With r2SCAN+rVV10 with HSE06 band edges, we obtain for interstitial C (Cᵢ) in 2H-WSe₂ an E_ZPL (electron capture, initial charge 0) of 0.77 eV, a Franck–Condon shift for electron capture at charge 0 of 0.35 eV, a ⟨ħω⟩ (e⁻ capture, initial q = 0) of 20 meV, a classical NMP barrier (e⁻ capture, initial charge state 0) of 0.12 eV, an emission peak energy for radiative electron capture in charge state 0 of 0.42 eV and a spectral width of the emission at T = 300 K (e⁻ capture, initial q = 0) of 0.32 eV.
Calculations on the (011) facet of CsDyZnSe₃ in No. 63 (Zn-terminated, with Se, Se, Se and Cs beneath) with r2SCAN+rVV10 yield a surface energy γ of 0.5 J/m^2.
With r2SCAN+rVV10, we obtain for a random solid solution of Pb₀.₉₃₃Ag₀.₀₆₇Te in No. 225 an enthalpy of mixing of 20.9 meV per atom, an alloy interaction parameter of 0.672 eV per shared site, a spin magnetisation per atom of 0.00 μ_B/atom, a crystal density of 8.15 g cm⁻³ and a relative volume of mixing ΔV_mix/V_Vegard of -0.1 %.
Calculations on O on the F site (OF) in BaSrAg₂Te₂F₂ in No. 99 with r2SCAN with HSE06 band edges yield a charge-state transition level (0/−1) referenced to the VBM of 0.07 eV and a charge-state transition level (0/−1) under the CBM of 2.22 eV.
Calculations on the (11-26) facet of MgTi₂(PO₄)₃ in No. 167 (terminated by O (out of 4 O), with 2 O, O (out of P₂O), 2 Ti, PO₃, a half-occupied layer of Mg, 2 P (out of P₂O), 3 O (out of 4 O) and O beneath) with r2SCAN yield a mean surface excess energy per unit area of 0.79 J/m^2 and a mean direction-averaged surface stress (tensile positive) of 0.7 N/m.
With r2SCAN, we obtain for the (010) facet of NaPr₂OsO₆ in No. 14 (O-terminated, with O beneath) (remark: 4f levels left out) an energy of occupied surface states above the valence band maximum of 0.57 eV and an isotropic surface stress f (tensile positive) of -0.3 N/m.
Calculations on the dilute limit of Ga doping in hcp Hf with r2SCAN (remark: it replaces Hf) yield an impurity solution energy relative to its pure element of -0.60 eV, a solution energy referenced to the solute chemical potential at saturation of 0.80 eV and a ΔV on adding the solute of -8.6 Å³ per solute atom.
With r2SCAN with HSE06 band edges, we obtain for N on the O site (NO) in BaTi₂O₅ in No. 62 (4c position, (x, y, z) = (0.33, 0.25, 0.07), growth chemical potentials minimizing the defect's E_form) (remark: further charges may be stable) a formation energy with the Fermi level at midgap of 2.09 eV.
With r2SCAN+rVV10, we obtain for a random alloy of Pb0.233In0.767Te in Fm-3m a heat of formation of -0.4 eV per atom.
With r2SCAN with HSE06 band edges, we obtain for F on Se's site in La2O2Se in P-3m1 (in the growth that favours it most) (remark: further charges may be stable) a formation energy with the Fermi level at midgap of -0.58 eV.
With r2SCAN, we obtain for the (110) facet of Pt₃Ge in No. 12 (Pt₂Ge-terminated, with Pt beneath) a Δz of surface Pt (positive away from the slab center) of -0.14 Å and a Δz of surface Ge (positive away from the slab center) of -0.01 Å.
With r2SCAN, we obtain for the (110) facet of Ba₂LuSbO₆ in No. 225 (terminated by 2 O, with Ba₂LuSbO₂ beneath, from the bulk band edges) a conduction band minimum below the vacuum level of 1.8 eV.
Calculations on Mg on the Al site (MgAl) in α-AlAsO₄ with r2SCAN with HSE06 band edges (remark: further charges may be stable) yield a number of unpaired electrons in the 0 charge state of 1 and a number of unpaired electrons in the -1 charge state of 0.00.
With r2SCAN+rVV10, we obtain for C4H5CdN2O4P in P21/c a layer exfoliation energy of 16.2 meV/Å², an energy cost per atom of exfoliating a layer of 14 meV per atom, a single-layer ionisation potential of 6.09 eV, an E_vac − E_CBM (monolayer) of 2.89 eV and a layer thickness between outermost atomic planes of 13.47 Å.
Calculations on the Y self-interstitial (Yᵢ) in Y₃BiO₇ in No. 2 with r2SCAN with HSE06 band edges (remark: further charges may be stable) yield a charge-state transition level (+3/+1) referenced to the VBM of 1.55 eV and a charge-state transition level (+3/+1) under the CBM of 1.50 eV.
With HSE06, we obtain for the (010) facet of Ag₃PS₄ in No. 31 (terminated by 2 S, with 2 Ag beneath, from the bulk band edges) a conduction band minimum below the vacuum level of 3.9 eV.
With r2SCAN+rVV10 with HSE06 band edges, we obtain for Sn on the Bi site (SnBi) in Sm₃Au₃Bi₄ in No. 220 a number of unpaired electrons in the 0 charge state of 1 and a number of unpaired electrons in the -1 charge state of 0.00.
Calculations on C on the O site (CO) in Ag₂O₃ in No. 43 (16b (0.02, 0.33, 0.12), μ_i set by the competing phases the host would decompose into) with r2SCAN with HSE06 band edges yield an E_f(q = +2, E_F = E_VBM) of 3.87 eV, an E_f(q = +1, E_F = E_VBM) of 4.98 eV, an E_f(q = -1, E_F = E_VBM) of 7.80 eV and an E_f(q = -2, E_F = E_VBM) of 10.00 eV.
With r2SCAN with HSE06 band edges, we obtain for Cl on the O site (ClO) in breyite (CaSiO₃) in No. 2 (2i site at (0.41, 0.38, 0.41), under the growth conditions most favorable for the defect) an E_f(q = +1, E_F = E_VBM) of -1.48 eV, an E_f(q = 0, E_F = E_VBM) of 3.61 eV and an E_f(q = -1, E_F = E_VBM) of 7.93 eV.
With r2SCAN+rVV10, we obtain for the (105) facet of La₅AuSe₄ in No. 71 (La₅AuSe₄-terminated, with La₅AuSe₄ beneath) a WF of 2.6 eV.
Calculations on the (111) facet of Ni₂NbAl in No. 225 (terminated by a half-occupied layer of Al, with Ni beneath) with r2SCAN yield a Δz of surface Al (positive away from the slab center) of -0.24 Å.
Calculations on Bi vacancy in Bi2MgS4 in C2/m (site 4i at 0.35 0 0.14) with r2SCAN with HSE06 band edges yield a charge-state transition level (+1/−1) referenced to the VBM of 0.85 eV, a charge-state transition level (+1/−1) under the CBM of 1.48 eV, a charge-state transition level (−1/−3) referenced to the VBM of 0.95 eV and a charge-state transition level (−1/−3) under the CBM of 1.38 eV.
Calculations on Zr3C2O in C2/m with r2SCAN yield a heat of formation of -1.7 eV per atom.
Calculations on Co on the Hf site (CoHf) in Er₂HfS₅ in No. 62 with r2SCAN with HSE06 band edges (remark: 4f levels left out) yield a charge-state transition level (0/−1) referenced to the VBM of 0.83 eV, a charge-state transition level (0/−1) under the CBM of 1.25 eV, a charge-state transition level (−1/−2) referenced to the VBM of 1.52 eV and a charge-state transition level (−1/−2) under the CBM of 0.55 eV.